DFT results

formula, space group, system, theory, remark, average electron effective mass [m₀]
ordered ZnSe0.5Te0.5, I-42m, -, DFT-r2SCAN, -, 0.12
MgHg2Se2S, P1, -, N12, doubtful: the gap is so narrow that the bands may be inverted, 0.04
TaIrZn2, F-43m, -, HISS, -, 0.72
TiSiO4, Pmmm, -, DFT-r2SCAN, doubtful, 1.19
Li6AsPS2Se6, Cm, -, vdW-DF-cx, doubtful, 0.76
ordered Mg0.25Cd0.125Hg0.125Zn0.5Te, Amm2, -, SG4, -, 0.09
B5P2AsSb2, P1, -, HLE16, -, 0.33
LaLuGa2O6, R32, -, DFT-HSE06, -, 0.41
Zn4TeSe3, I4mm, -, TASK, -, 0.33
ordered GaSe0.5S0.5, Pm, "isolated sheet, 1 ML", HSE06+D3(BJ), doubtful, 0.44
ordered HfS0.5Se1.5, Pmn2_1, -, HSE06+D3, -, 0.53
ordered BaScAuTe1.5Se1.5, Pm, -, DFT-r2SCAN, -, 0.54
Mo3S2Se4, Cm, "isolated sheet, 1 ML", HISS, -, 0.40
ordered In0.75Ga0.25P0.25Sb0.75, Cm, -, DFT-HSE06, -, 0.03
ordered Cd0.25Hg0.25Zn0.5Se, Pm, -, DFT-r2SCAN, -, 0.08
CaOBr, C2/m, -, DFT-PBEsol, doubtful, 1.35
ordered Bi2Te2Se0.5S0.5, P2/m, -, DFT (LDA), doubtful: the gap is so narrow that the bands may be inverted, 0.07
AuAlClBr3, P1, -, r²SCAN+D4, -, 0.44
MgGeO3, P2_1/m, -, rev-vdW-DF2, -, 0.37
PdTeO3, P2_1/m, "isolated sheet, 2L", HISS+SOC, -, 1.10
Li2Cu2TiS4, I-42m, -, DFT (LDA), -, 1.47
K2PdCdHgCl8, Cm, -, DFT-r2SCAN, doubtful, 2.71
TeSe2, C2/m, "isolated sheet, 2L", rVV10, -, 0.24
BaMo2F8, Immm, -, DFT-r2SCAN, not the ground state; doubtful, 0.82